Simulation summary

Sr₃Hf₂ZrO₉ in P4/mmm, no. 123, biaxial ε∥ = -3%, (001) plane by PBEsol → average volume per atom 13.2 Å³ per atom
elemental iron (Fe) in I4/mmm, no. 139 by r2SCAN+rVV10 → density of electronic states g(E) within roughly 0.4 eV on either side of the Fermi level 1.137 states/eV per atom, highest spin magnetic moment among all atomic sites 2.316 μ_B; vs measured: Fe (γ (fcc), Fm-3m): ordered moment 0.7 μB (for Fe, approximate, metastable γ-Fe at low temperature)